DFT results

According to WC, Hf3TiO8 (space group R-3m) (at 15 GPa) has a mean electron mass of 2.03 m_e.

At the HSE06+D3(BJ) level, α-N (space group Pa-3) (+0.75% shear strain between [001] and [110]) shows a mean electron mass of 1.55 m_e.

According to r²SCAN, ordered K0.5Li0.5Sn2Br5 (space group I422) (remark: doubtful) has a mean electron mass of 0.43 m_e.

At the TASK level, ordered Cd0.25Mg0.75S0.625Te0.375 (space group P3m1) shows a mean electron mass of 0.40 m_e.

At the HSE level, VNa2KO4 (space group I-42m) shows a mean electron mass of 1.92 m_e.

At the rVV10 level, RbTaF6 (space group Cmme) (at 2.5 GPa) (remark: doubtful) shows a mean electron mass of 8.98 m_e.

At the GGA-PBEsol level, Ba2AgAuTe2F2 (space group P-4m2) shows a mean electron mass of 0.25 m_e.

At the mBJ level, Al2YInN4 (space group P3m1) shows a mean electron mass of 0.35 m_e.

According to HSE, Zr2AuAg3K4S8 (space group C2) (+1.6% uniaxial strain along [001]) has a mean electron mass of 0.39 m_e.

According to r2SCAN+D3(BJ), SnTeS4 (space group P2/m) (+1.5% shear strain between [100] and [010]) has a mean electron mass of 0.42 m_e.

According to GLLB-SC, high quartz (SiO2) (+1.6% uniaxial strain along [0001], other dimensions held) has a mean electron mass of 0.56 m_e. When SiO2 (amorphous) is measured, the electron mass is 0.5 m_e (film, tunnelling effective mass, thermally grown thin oxide, Fowler-Nordheim tunnelling).

According to HSE, Cd2BeSSe2 (space group Cm) has a mean electron mass of 0.17 m_e.